First-principles data

| Formula | Space group | System | Method | WF [eV] |
|---|---|---|---|---|
| westerveldite (FeAs) | - | (001) slab, terminated by As over Fe | DFT (r2SCAN) | 5.1 |
| rhombohedral MnNi₄Ga₃ | No. 166 | (101̄1) slab, terminated by Mn over Ni | DFT (r2SCAN) | 4.0 |
| cubic La₃GaO | No. 221 | (110) slab, terminated by a half layer of La over LaGaO | r2SCAN+rVV10 | 2.5 |
| VIrGe | F-43m | (100) surface, ending in half a plane of Ir over VGe | DFT (r2SCAN) | 4.3 |